the reaction CH2CHCHCH* + O* → CH2CHCHC* + OH* on Rh(111) / r2SCAN+rVV10//rev-vdW-DF2 (remark: the same calculation in rev-vdW-DF2 missed its lab check; the slab's lower magnetic state isn't used) / activation barrier with respect to the separately adsorbed reactants: 1.32 eV
surface reaction CH₃OH(ads) + F(ads) → CH₃O(ads) + HF(ads) on Mo(110) bearing 10.7 preadsorbed F per nm², cell cross-section 1.12 nm^2 / rev-vdW-DF2 (remark: this method missed its lab check on clean surfaces' barriers; the layer rearranges into a lower form than its reference; the layer rearranges into a higher form than its reference, and a lower one may exist; the layer has a lower arrangement that the search missed) / activation barrier with respect to the separately adsorbed reactants: 0.31 eV